monoclinic FeIr (No. 12); r²SCAN; 44 component of the elastic stiffness tensor in Voigt notation: 98.6 GPa; 55 component of the elastic stiffness tensor in Voigt notation: 131 GPa; 66 component of the elastic stiffness tensor in Voigt notation: 102 GPa; 15 component of the elastic stiffness tensor in Voigt notation: 29.0 GPa; 25 component of the elastic stiffness tensor in Voigt notation: -25.8 GPa; 35 component of the elastic stiffness tensor in Voigt notation: -22.1 GPa